Calculated properties

B11 TiAu [P4/nmm]; HISS; calculated band gap: 0.00 eV
zirconium tin sulfide Zr$_{2}$SnS$_{6}$ [C2/m, monoclinic]; DD-r2SCANH; calculated band gap: 1.72 eV
Ta-Fe-Ni-Ga compound TaFeNiGa [I$\bar{4}$m2, tetragonal]; HSE06; calculated band gap: 0.00 eV
Ga$_{4}$AlAs$_{2}$Bi$_{3}$ [Imm2, orthorhombic]; HSE06; calculated band gap: 0.00 eV
bromellite (BeO), at a pressure of 4 GPa; DD-r2SCANH; calculated band gap: 11.72 eV; vs lab value: BeO (P63mc) at ambient pressure: band gap 10.6 eV
calcium magnesium silicide Ca$_{2}$MgSi$_{3}$ [R$\bar{3}$m, rhombohedral]; BLYP; calculated band gap: 0.00 eV
Ti-Mo-V compound TiMo$_{2}$V [F$\bar{4}$3m, cubic]; OFR2; calculated band gap: 0.00 eV
hafnium niobium germanide Hf$_{2}$NbGe [P4/mmm, tetragonal]; HISS; calculated band gap: 0.00 eV